Computed values

Formula, Case, Functional, Remark, Electronic part (gas phase) of the Gibbs activation barrier at 25 °C [kJ/mol], "ΔΔG‡_solv (continuum model, 25 °C) [kJ/mol]", ΔZPE term of the free-energy barrier ΔG‡ at 25 °C [kJ/mol], ΔH_therm contribution to ΔG‡(25 °C) [kJ/mol], Activation entropy term −TΔS‡ at 25 °C [kJ/mol]
aqueous-phase Zr–O bond breaking by the HF2⁻ anion in zirconium silicate modeled by the Zr(OH)3-OSi(OH)3 cluster, "3 further explicit waters, etchant at 1 mol/L, a path on which the metal first binds the new group", ωB97M-V/SMD//B3LYP-D4, "this method missed its lab check; the metal has fewer neighbors than in many solids, so may react far more easily than its film; the metal may hold too few waters; ωB97M-V's barriers on metals are below measured ones; forms with a further bridge, which can be much lower, were left out", 38.2, 19.3, -3.8, -1.9, 3.0
"aqueous cleavage of the In-O bond of In(OH)2(H2O)-OGa(OH)2(H2O) (a cluster model of an oxide of In, Ga, Zn or Sn, such as IGZO or ITO) by HF", "3 further explicit waters, etchant at 1 mol/L, a path on which the metal first binds the new group", ωB97M-V/SMD//B3LYP-D4, "this method missed its lab check; the metal has fewer neighbors than in many solids, so may react far more easily than its film; the metal may hold too few waters; ωB97M-V's barriers on metals are below measured ones; forms with a further bridge, which can be much lower, were left out", 65.9, -20.9, -4.5, -2.3, 3.9
aqueous cleavage of the Si-N bond of Si(NHSiH3)3-NH2 (a cluster model of silicon nitride) by water (helped by NH4⁺), "3 further explicit waters, etchant at 1 mol/L, associative path", ωB97M-V/SMD//B3LYP-D4, this method missed its lab check; the vibrations don't confirm a saddle; ωB97M-V's Si-N barriers are far below those from measured etch rates, -54.3, 39.9, 12.7, -2.3, 60.4
aqueous cleavage of the Si-N bond of Si(OPO(OH)2)(OH)2-NHSiH3 (a cluster model of nitride in phosphoric acid) by OH⁻, "3 further explicit waters, etchant at 1 mol/L, associative path", ωB97M-V/SMD//B3LYP-D4, this method missed its lab check; ωB97M-V's Si-N barriers are far below those from measured etch rates, 151.4, -96.6, 0.7, -1.4, 3.6
aqueous cleavage of the Si-Si bond of SiF-Si under the dimer of a nine-atom cage cut from Si(100) and capped with H (a cluster model of silicon) by water, "3 further explicit waters, in pure water, direct path with no adduct", ωB97M-V/SMD//B3LYP-D4, this method missed its lab check; a structure keeps a stray imaginary mode; the vibrations don't confirm a saddle; a lower path may exist, 128.0, -73.8, -5.2, -1.0, 47.8
Si–O bond cleavage in Si(OH)F2-OSiH3 (SiO2 cluster model) by HF with acetic acid in aqueous solution, "3 further explicit waters, etchant at 1 mol/L, its parts already together, associative path", ωB97M-V/SMD//B3LYP-D4, this method missed its lab check, 15.8, -43.3, 6.8, -2.3, 60.4
aqueous cleavage of the Si-Si bond of Si(AsH2)(SiH3)(OH)-SiH3 (a cluster model of silicon with arsenic) by water, "3 further explicit waters, in pure water, direct path with no adduct", ωB97M-V/SMD//B3LYP-D4, this method missed its lab check, 124.7, -66.0, 3.3, -2.3, 49.3
Si-O bond breaking by HF2⁻(aq) in SiO2 modeled as a SiF3-OSi(OH)2F cluster, "3 further explicit waters, etchant at 1 mol/L, associative path", ωB97M-V/SMD//B3LYP-D4, this method missed its lab check, 108.4, -89.9, -1.5, -2.3, 5.7
"aqueous cleavage of the Si-O bond of Si(OH)-O at a corner of the cage Si4O6, whose other corners bear H (a cluster model of SiO2) by OH⁻", "3 further explicit waters, etchant at 1 mol/L, associative path", ωB97M-V/SMD//B3LYP-D4, this method missed its lab check, 56.4, 10.3, -6.3, -3.9, 8.3
the aqueous cleavage of the In-P bond of InCl2(H2O)-PH2 (a cluster model of InP) by HF, "3 further explicit waters, etchant at 1 mol/L, a path on which the metal first binds the new group", ωB97M-V/SMD//B3LYP-D4, "this method missed its lab check; the metal has fewer neighbors than in many solids, so may react far more easily than its film; the metal may hold too few waters; ωB97M-V's barriers on metals are below measured ones", -3.1, 17.6, -1.8, -0.2, 53.8
aqueous cleavage of the Si-O bond of Si(CH3)3-OSi(OH)3 (a cluster model of a silylated oxide or low-k film) by water (helped by H3PO4), "3 further explicit waters, etchant at 1 mol/L, direct path with no adduct", ωB97M-V/SMD//B3LYP-D4, this method missed its lab check, 72.4, -52.5, 14.0, -2.2, 62.6
aqueous oxidation of the Si-B bond of SiH2(OH)-BH3⁻ (a cluster model of boron-doped silicon) by HO2⁻, "3 further explicit waters, etchant at 1 mol/L, one-step oxidation", ωB97M-V/SMD//B3LYP-D4, this method missed its lab check; continuum solvation is poor at so high a charge, 271.4, -239.3, 6.6, -0.3, 49.4
the aqueous cleavage of the Si-Si bond of SiH(SiH3)2-SiH3 (a cluster model of silicon) by OH⁻, "3 further explicit waters, etchant at 1 mol/L, associative path", ωB97M-V/SMD//B3LYP-D4, this method missed its lab check, -74.5, 75.9, 9.3, -0.5, 53.6
H3O⁺-assisted cleavage of the Si–N bond of Si(NH2)(OH)2-NHSiH3 (a Si3N4 model cluster) by HF in water, "3 further explicit waters, etchant at 1 mol/L, its parts already together, associative path", ωB97M-V/SMD//B3LYP-D4, "this method missed its lab check; probably overstates the barrier, as another protonated group would leave first; rough, as its top isn't a saddle; ωB97M-V's Si-N barriers are far below those from measured etch rates", 68.4, -24.4, -15.8, 2.0, -6.6
the aqueous cleavage of the Ga-As bond of Ga(OH)2(H2O)-AsH2 (a cluster model of GaAs) by H3PO4, "3 further explicit waters, etchant at 1 mol/L, a path on which the metal first binds the new group", ωB97M-V/SMD//B3LYP-D4, "this method missed its lab check; the metal has fewer neighbors than in many solids, so may react far more easily than its film; the metal may hold too few waters; ωB97M-V's barriers on metals are below measured ones", 130.4, -44.2, -15.3, -2.0, 4.1
aqueous cleavage of the Ge-H bond of GeH(GeH3)2-H (a cluster model of germanium) by HF with acetic acid, "3 further explicit waters, etchant at 1 mol/L, its parts already together, direct path with no adduct", ωB97M-V/SMD//B3LYP-D4, this method missed its lab check; ωB97M-V's barriers for Ge and SiGe are far above those from measured etch rates, 111.4, -24.9, -7.3, 1.6, 54.1
aqueous HO2⁻ oxidation of the Si–Ge bond in SiGe below its native oxide (modeled by the cluster Si(OSiH3)3-GeH3), "3 further explicit waters, etchant at 1 mol/L, multistep oxidation", ωB97M-V/SMD//B3LYP-D4, this method missed its lab check; ωB97M-V's barriers for Ge and SiGe are far above those from measured etch rates, 38.1, 9.3, -5.2, -0.2, -2.0
aqueous cleavage of the Ge-O bond of Ge(OH)3-OSiH3 (a cluster model of SiGe's oxide) by HO2⁻ (keeping its O-O bond), "3 further explicit waters, etchant at 1 mol/L, associative path", ωB97M-V/SMD//B3LYP-D4, this method missed its lab check, 56.0, -8.9, -3.3, -1.7, 3.4
H3PO4-mediated Ge–O bond scission in the GeO2 model cluster GeF3-OGe(OH)3 in water, "3 further explicit waters, etchant at 1 mol/L, associative path", ωB97M-V/SMD//B3LYP-D4, this method missed its lab check, 14.3, 35.1, -1.7, -1.7, 2.7
the aqueous oxidation of the Ge-Si bond of Ge(OH)3-SiH3 (a cluster model of SiGe) by H2O2, "3 further explicit waters, etchant at 1 mol/L, multistep oxidation", ωB97M-V/SMD//B3LYP-D4, this method missed its lab check; ωB97M-V's barriers for Ge and SiGe are far above those from measured etch rates, 134.2, -23.6, -11.6, 2.6, -4.3
Si-Ge bond breaking by HF2⁻(aq) in SiGe modeled as a SiH2(OH)-Ge(GeH3)3 cluster, "3 further explicit waters, etchant at 1 mol/L, associative path", ωB97M-V/SMD//B3LYP-D4, this method missed its lab check; ωB97M-V's barriers for Ge and SiGe are far above those from measured etch rates, -53.3, 42.2, 2.5, -1.6, 61.2
aqueous cleavage of the Si-O bond of Si(OSiH3)2(SiH3)-OSiH3 (a cluster model of silicon's native oxide) by HF, "3 further explicit waters, etchant at 1 mol/L, associative path", ωB97M-V/SMD//B3LYP-D4, this method missed its lab check, 41.2, -48.0, 4.0, -3.4, 64.1
HF-mediated Si–O bond scission in the SiO2 model cluster Si(OSiH3)F2-OSiH3 in water, "no further explicit waters, etchant at 1 mol/L, associative path", ωB97M-V/SMD//B3LYP-D4, this method missed its lab check, 70.5, -1.6, 2.2, -4.8, 41.5
reaction of PO(OH)2-OPO(OH)2 (phosphosilicate glass model cluster) with HF in water to break the P–O bond, "3 further explicit waters, etchant at 1 mol/L, associative path", ωB97M-V/SMD//B3LYP-D4, this method missed its lab check, 124.6, -52.6, 6.2, -1.2, 2.7
"the aqueous cleavage of the Si-Si bond of SiF-Si at a corner of a ten-atom cage cut from silicon and capped with H, as on a (111) face (a cluster model of silicon) by HF2⁻", "3 further explicit waters, etchant at 1 mol/L, associative path", ωB97M-V/SMD//B3LYP-D4, this method missed its lab check, -36.9, 71.4, -4.5, 0.6, 53.7
Ga-P bond breaking by OH⁻(aq) in GaP modeled as a Ga(OH)2(H2O)-PH2 cluster, "1 further explicit water, etchant at 1 mol/L, hydrolysis", ωB97M-V/SMD//B3LYP-D4, "this method missed its lab check; the metal has fewer neighbors than in many solids, so may react far more easily than its film; the metal may hold too few waters; with so few waters the separated reactants lie too high, so the etchant seems too reactive; ωB97M-V's barriers on metals are below measured ones", 88.4, 8.8, -1.5, -2.6, 6.5
the aqueous cleavage of the Si-N bond of SiH(NH2)2-NHSiH3 (a cluster model of hydrogen-rich nitride or polysilazane) by HF, "3 further explicit waters, etchant at 1 mol/L, associative path", ωB97M-V/SMD//B3LYP-D4, "this method missed its lab check; probably overstates the barrier, as another protonated group would leave first; ωB97M-V's Si-N barriers are far below those from measured etch rates", 113.7, -39.6, -5.7, -0.5, -2.2
aqueous oxidation of the Si-P bond of SiH2(OH)-PH2 (a cluster model of phosphorus-doped silicon) by HO2⁻, "3 further explicit waters, etchant at 1 mol/L, multistep oxidation", ωB97M-V/SMD//B3LYP-D4, this method missed its lab check, 11.0, 27.2, 1.1, -3.7, 12.2
Ge-N cleavage by aqueous OH⁻ etchant on surface-oxidized Ge nitride (surface cluster model Ge(OH)3-NH2), "3 further explicit waters, etchant at 1 mol/L, associative path", ωB97M-V/SMD//B3LYP-D4, this method missed its lab check, 58.6, -21.9, -9.4, -1.9, 3.1
F⁻-induced Si–N bond scission in Si(NHSiH3)3-NH2 (a cluster representing silicon nitride) in water, "3 further explicit waters, etchant at 1 mol/L, associative path", ωB97M-V/SMD//B3LYP-D4, this method missed its lab check; ωB97M-V's Si-N barriers are far below those from measured etch rates, -20.2, 12.1, 8.9, -2.4, 61.3
oxidation of the silicon model compound Si(SiH3)3–H at the Si–H bond with HO2⁻ in water, "3 further explicit waters, etchant at 1 mol/L, multistep oxidation", ωB97M-V/SMD//B3LYP-D4, "this method missed its lab check; probably too high, as this functional overestimates saddles with a long O-O bond", -39.9, 79.6, -0.2, 2.1, 49.3
acid hydrolysis of the Si-N bond in the silicon oxynitride cluster model Si(NHSiH3)(OSiH3)(OH)-NHSiH3 by aqueous H3O⁺, "3 further explicit waters, etchant at 1 mol/L, associative path", ωB97M-V/SMD//B3LYP-D4, this method missed its lab check; ωB97M-V's Si-N barriers are far below those from measured etch rates, -72.5, 31.1, 26.3, -9.3, 75.5